DFT results

Task: estimate the DFT-PBEsol result for a neutral Si vacancy (11-fold site) in Zr2Pt3Si4 (P21/c) (36-atom cell, from the pure elements).
Answer: formation enthalpy 1.48 eV

Q: What does DFT-HSE06 give for AlCsH6KLi (#216)?
A: The enthalpy of formation is -0.26 eV/atom.

Q: What does PET-OMAD-S (machine-learned potential) give for ordered In0.5Ga0.5S (#15)?
A: The VRH shear modulus G is 10.35 GPa, the VRH Young's modulus is 27.03 GPa, the polycrystalline Poisson's ratio ν (Hill average) is 0.306, the longitudinal sound velocity vl (polycrystalline) is 2.884 km s⁻¹, the transverse acoustic velocity vT in polycrystalline form is 1.525 km s⁻¹ and the elastic-constant Debye temperature TD is 177.9 K.

Q: What does r²SCAN+rVV10+SOC give for Hf2NbS8Zr (#6)?
A: The average volume per atom is 21.6 A^3/atom.

Q: What does DFT-r2SCAN give for the (001) surface of CoSeS (P213) (5.6 Å film)?
A: The mean distance to the closest neighbouring atom is 2.262 angstrom, the film thickness measured between the outermost atomic centers is 4.367 angstrom and the shortest interatomic distance d_min is 2.222 angstrom.

Task: estimate the DFT-HSE06 result for the Zn(Pd) defect (next to 6 Hg and 3 La) in HgLaPd (#157) (1-in-9 replacement).
Answer: average DOS within approximately ±0.4 eV of the Fermi level 0.562 states/eV per atom

Task: estimate the MS0 result for the Ta(Mo) defect in C3MoTi2W (#1) (1-in-4 replacement).
Answer: average DOS within approximately ±0.4 eV of the Fermi level 0.348 states/eV per atom

Task: estimate the N12 result for the Li(Ni) defect in Ni2Si2Zr (#139) (1-in-10 replacement) (remark: doubtful: it includes the strain energy of another functional's geometry).
Answer: substitution energy 1.25 eV

Task: estimate the DFT-r2SCAN result for a thin film exposing the (010) face of BiSb3Te6 (~8 Å thick, indexed on the ordered crystal's axes).
Answer: CBM depth below vacuum 4.25 eV

Task: estimate the DFT-r2SCAN result for the Si(In) defect (8-fold site) in BiIn10Sn4 (#87) (1-in-20 replacement).
Answer: cell parameter a 11.87 angstrom, lattice parameter c 6.534 angstrom, mean distance between the dopant and its 8 nearest neighbours 3.166 angstrom and volumetric strain based on volume per atom -0.832 %

Q: What does DFT-r2SCAN give for the Pd(Pt) defect (10-fold site) in CaGa6Pt4 (#187) (1-in-12 replacement)?
A: The average DOS within approximately ±0.4 eV of the Fermi level is 0.352 states/eV per atom.

Task: estimate the HSE03 result for Ge3Ni2O8 (110) (#12) (d_slab = 14.6 Å).
Answer: net spin moment 0.31 μ_B/atom

Task: estimate the r²SCAN+rVV10 result for the (11-20) surface of MnFe2Ni (P3m1) (6.1 Å film) (remark: doubtful: the cells may differ in a second way, such as a distortion that only some of them made, so their differences needn't come from the stated change).
Answer: surface energy γ 2.06 J m⁻²

Q: What does DFT-r2SCAN give for Hf4InN (P2/m)?
A: The cell parameter a is 5.426 angstrom, the cell length b is 3.224 angstrom, the lattice parameter c is 12.99 angstrom and the conventional unit cell angle β is 98.25 °.

Task: estimate the DFT-r2SCAN result for Au4In (100) (#87) (d_slab = 13.2 Å) (remark: doubtful: the cells may differ in a second way, such as a distortion that only some of them made, so their differences needn't come from the stated change).
Answer: work function 4.55 eV

Q: What does BEEF-vdW give for MgMn2Rh3 (#123)?
A: The average DOS within approximately ±0.2 eV of the Fermi level is 0.916 states/eV per atom, the spin polarization near the Fermi level is 65.93 % and the largest local spin magnetic moment μ_spin is 3.428 Bohr magnetons.

Task: estimate the PET-MAD-S 1.6 (machine-learned potential) result for CMgTi2 (#166).
Answer: bulk modulus B0 99 GPa

Q: What does DFT-HSE06 give for a thin film exposing the (10-10) face of AlLa2Pd6 (~10 Å thick, indexed on the ordered crystal's axes)?
A: The average DOS within approximately ±0.2 eV of the Fermi level is 0.353 states/eV per atom.

Q: What does DFT (LDA) give for the (010) surface of PdAu4Al (Amm2) (6.0 Å film) (remark: doubtful)?
A: The average DOS within approximately ±0.2 eV of the Fermi level is 0.277 states/eV per atom.

Q: What does DFT-r2SCAN give for Pb substituting for Sn in SnHgS2 (P-3m1) (1 in 9)?
A: The cell parameter a is 3.676 angstrom, the lattice parameter c is 9.145 angstrom, the mean distance between the dopant and its 6 nearest neighbours is 2.683 angstrom and the volumetric strain based on volume per atom is 0.157 %.

Q: What does DFT-HSE06 give for the As(Bi) defect (site 3 of 4) in Bi4MgO8 (#1) (1-in-8 replacement)?
A: The substitution energy is -3.28 eV.

Task: estimate the EAM (force field) result for the (010) surface of Fe2Pt3 (Fdd2) (9.7 Å film) (remark: doubtful: the cells may differ in a second way, such as a distortion that only some of them made, so their differences needn't come from the stated change).
Answer: surface energy γ 2.61 J m⁻²

Task: estimate the PBEsol0 result for the neutral V(Sb) defect (site 5 of 5) in Ga4In2PSb5 (#156) (calculated in a cell of 48 atoms) (remark: doubtful).
Answer: theoretical width of the largest electronic gap close to EF 0.523 eV, theoretical energy separation between the highest filled and lowest empty states 0.000 eV, total spin magnetic moment of the cell 0.000 Bohr magnetons and largest local spin magnetic moment μ_spin 0.000 Bohr magnetons

Q: What does DFT-r2SCAN give for GaSrY (#129)?
A: The average DOS within approximately ±0.4 eV of the Fermi level is 0.464 states/eV per atom.

Task: estimate the DFT-PBEsol result for HgP2 (11-20) (#194) (d_slab = 8.2 Å) (remark: doubtful).
Answer: average DOS within approximately ±0.2 eV of the Fermi level 0.219 states/eV per atom

Task: estimate the DFT-HSE06 result for As3GaIn4Sb2 (010) (#8) (d_slab = 8.7 Å).
Answer: CBM depth below vacuum 3.69 eV

Task: estimate the DFT-PBEsol result for Ti2SnN (R3m) (remark: without LO-TO splitting).
Answer: highest phonon wavenumber at q = 0 (without LO–TO splitting) 565 1/cm

Q: What does DFT-r2SCAN give for the Ba(Ca) defect in CaP2Pd2 (#10) (1-in-6 replacement)?
A: The cell parameter a is 4.148 angstrom, the cell length b is 4.143 angstrom, the lattice parameter c is 5.028 angstrom, the mean distance between the dopant and its 16 nearest neighbours is 3.268 angstrom and the volumetric strain based on volume per atom is 2.523 %.

Q: What does DFT-HSE06 give for the F(S) defect (site 1 of 3) in Hf3S8Sr2 (#12) (1-in-16 replacement)?
A: The theoretical width of the largest electronic gap close to EF is 2.522 eV and the theoretical energy separation between the highest filled and lowest empty states is 0.000 eV.

Task: estimate the HSE12s result for the (100) surface of ScFeSi (P4/nmm) (7.8 Å film).
Answer: theoretical VBM–CBM gap 0.00 eV

Task: estimate the MACE-MPA-0 (machine-learned potential) result for Ti3WAl2C2 (P3m1).
Answer: elastic modulus C44 114.0 GPa, polycrystalline Poisson's ratio ν (Hill average) 0.242, longitudinal sound velocity vl (polycrystalline) 7.143 km s⁻¹, transverse acoustic velocity vT in polycrystalline form 4.166 km s⁻¹ and elastic-constant Debye temperature TD 576.3 K

Q: What does DFT-HSE06 give for Mo2P3 (Amm2)?
A: The average DOS within approximately ±0.4 eV of the Fermi level is 0.162 states/eV per atom.